At the ωB97M-V/SMD//B3LYP-D4 level, the first reaction intermediate formed when the HF2⁻ ion cleaves the Sc-N bond of ScCl2(H2O)-NHSc(OH)2(H2O) (a model cluster for ScN) in aqueous solution (3 further explicit waters, etchant at 1 mol/L, a path on which the metal first binds the new group; at this point: with the bond whole and a new group other than water on the metal) shows a Wiberg bond index of the Sc–N bond to the leaving group of 0.43, an IAO partial charge of the central Sc of 1.18 e, an IAO atomic charge on the departing N atom of -1.00 e and a Wiberg bond order of the new Sc–F bond of 0.64.
According to ωB97M-V/SMD//B3LYP-D4, the third transition state for cleavage of the Sc–N bond in the ScN cluster model ScF2(H2O)-NHSc(OH)2(H2O) by HF2⁻ in aqueous solution (3 further explicit waters, etchant at 1 mol/L, a path on which the metal first binds the new group; at this point: Sc-N breaks and H transfer) has a Wiberg bond index of the Sc–N bond to the leaving group of 0.11, an IAO partial charge of the central Sc of 1.45 e and an IAO atomic charge on the departing N atom of -0.99 e.
According to ωB97M-V/SMD//B3LYP-D4, Sc(OH)2(H2O)–NHSc(OH)2(H2O) in an aqueous environment (initial state, bond at the dash not yet attacked) has a Wiberg bond index of the Sc–N bond to the leaving group of 0.46, an IAO partial charge of the central Sc of 1.43 e, an IAO atomic charge on the departing N atom of -1.04 e, an E_HOMO of -10.562 eV and a LUMO level (possibly a diffuse orbital) of 0.489 eV.